| Compound | Space group | System | Functional | off-center displacement of V [Å] |
|---|---|---|---|---|
| wurtzite indium(III) nitride | P63mc | vanadium dopant on an indium site, defect charge of +2 | r²SCAN | 0.01 |